First-principles data

r2SCAN+rVV10 predicts that amorphous Se0.44S0.31Sb0.25 (remark: a learned potential made the glass) has a density of 4.30 g/cm³.
r2SCAN+rVV10 gives amorphous Ta0.76Si0.24O2.38 (remark: a learned potential made the glass) a harmonic heat capacity (500 K) of 0.396 J/(g K) and a harmonic heat capacity (600 K) of 0.414 J/(g K).